{"formula": "D022-TiGa3", "case": "r²SCAN geometry", "xc": "GGA-PBEsol", "mean Fermi velocity vF [×10⁵ m/s]": 6.27}
{"formula": "BaAu2Sb2", "sg": "P21/m", "case": "r2SCAN structure, axes b < a < c", "xc": "r²SCAN", "remark": "without dispersion, so weakly bound layers or chains may lie too far apart", "mean Fermi velocity vF [×10⁵ m/s]": 7.30}